Formula, Symmetry, System, Theory, Remark, Result
reaction RuH2(PF3)4(g) → Ru(s) + 4 PF3(g) + H2(g), -, -, CCSD(T) with measured sublimation enthalpies, -, reaction enthalpy at 298 K 2.31 eV
hawleyite (cadmium(II) sulfide), -, Ti interstitial (Ti_i), r²SCAN with HSE06 band edges, a lower state may be missing; an unsure finite-size correction, zero phonon line (hole capture at charge +2) 1.17 eV; relaxation energy (hole capture at charge +2) 0.65 eV; mean phonon energy (hole capture at charge +2) 33 meV; lower bound on the Huang Rhys factor (hole capture at charge +2) 19.8; classical barrier to nonradiative capture (hole capture at charge +2) 0.10 eV; emission width at 300 K (hole capture at charge +2) 0.46 eV
p(2×2) asymmetric-dimer phase of bare Si(100), -, "band of the twist of CH2 bonded to C and N (mixed with the wag of CH2 bonded to C and N; 4 modes per cell) at the reacting site after the step Hf(NEtMe)4 → Hf(NEtMe)3* + NEtMe*, cell area 1.2 nm²", DFT (PBEsol), not checked against measurements; the product may have lower forms, "infrared intensity (per cell, field normal to the surface) 1.1 km/mol"
tetragonal rutile stannic oxide, -, substitutional N impurity at the O site (NO), DFT (r2SCAN), this charge state isn't settled, Bader charge of the N atom (defect charge +1) -1.09 e
α-quartz silicon dioxide, -, "F-vacancy pair (FO–VSi), charge -2, spin 1/2, about C1 symmetry, nucleus: O with 1 Si at 1.58 Å, 2.29 Å from the atom with the most spin", r²SCAN on HSE06 geometries, "HSE06, which gave the structure, may spread the hole too far; in a test radical the isotropic part was over 25% off the all-electron value", isotropic ¹⁷O hyperfine coupling a -133 MHz; axial ¹⁷O hyperfine coupling b (A∥ = a + 2b) -51.7 MHz
gas-phase reaction Al(CH2CHCH2)Cl2 → Al(CH2CHCH2)Cl + Cl, -, -, a collision-limit estimate on ωB97M(2)//PBE0-D3(BJ) with Lindemann falloff, not checked against measurements, "log10 of an upper bound on the rate constant in s⁻¹ (300 °C, in 100 Pa of N2) -27.7"
MgO, Fm-3m, "Sr on Mg's site, neutral, 1e20 defects/cm³", HSE06 (partly with r²SCAN force constants) + T-matrix and Boltzmann transport, the same calculation in r2SCAN missed its lab check, lattice thermal conductivity at 200 K 57.8 W/(m K); lattice thermal conductivity at 400 K 30.6 W/(m K); lattice thermal conductivity at 600 K 20.4 W/(m K)
the gas-phase dissociation Ta(NMe2)5⁺ → Ta(NMe2)4 + NMe2⁺, -, -, ωB97M-V//ωB97X-D3(BJ), "not checked against measurements; a ground state's spin is unsure; the ion is taken intact, though it has a lower isomer", dissociation energy at 0 K 5.39 eV